DFT results

1. Ti3IrO (Cmcm), Mn substituting for Ir, 1 in 6: DFT-r2SCAN substitution energy 1.74 eV
2. Heusler ScNi2Ga: DFT-HSE06 (remark: doubtful: it includes the strain energy of another functional's geometry) formation energy -0.61 eV per atom